Calculated properties

Formula; Symmetry; Case; Functional; Remark; CBM depth below vacuum [eV]
ordered W0.5Mo0.5O3; Pm, No. 6; 2D slab, 1 layer; GGA-PBE; doubtful; 7.65
rutile MgF2; P42/mnm; (001) surface, 7.5 Å film; DFT-LDA; -; 2.01
SnSe2; -; neutral Se_Sn defect in a sheet, 36-atom cell; DFT-LDA; -; 5.60
(110) ordered Sn0.5Ge0.5 surface; F-43m, No. 216; 6.5 Å film, hydrogen-capped; GGA-PBEsol; -; 3.67